Computed values

r2SCAN+rVV10 predicts that WMo2Te6 [P3m1, No. 156] has a zz component of the W electric-field-gradient tensor in its principal axis system of -19.8 ×10²¹ V/m² and a tungsten electric field gradient (EFG) asymmetry parameter of 0.00.

r²SCAN gives La3Cu2S6 [I4/mmm, No. 139] a mean Bader charge on lanthanum atoms of 1.94 e, a mean Bader charge on copper atoms of 0.60 e and a mean Bader charge on sulfur atoms of -1.17 e.

r2SCAN+U gives pyroxene-type FeGeO3 a maximum spin moment within an atomic sphere of 3.49 Bohr magnetons.

r²SCAN gives TiPtCu4 [F-43m] a D(EF) with spin-orbit interaction of 0.20 per eV per atom and a cohesive energy per atom with spin-orbit coupling (SOC) of 4.53 eV/atom.